Task: estimate the DFT (r2SCAN) result for trigonal Gd<sub>2</sub>Th<sub>3</sub>O<sub>9</sub> (#164).
Answer: formation energy from the elements -3.99 eV/atom